First-principles data

crystal; space group; system; theory; result
tetragonal HfGeO4 (hafnium germanate); I41/a; neutral V_Hf, supercell size: 24 atoms; PBE; "mean outward relaxation of the nearest neighbours around the defect 0.317 Å; largest displacement magnitude among host-lattice atoms 0.771 Å"
triclinic HfSn2SiO8; P-1; -; MACE-MPA-0 (machine-learned potential); bulk modulus K 232 GPa
Bi2Sb2SeSTe4; -; 2D sheet; HSE06; E_vac − E_CBM 4.4 eV
Cd2Zn6S6TeSe; Pm; -; PBE; me* 0.14 m0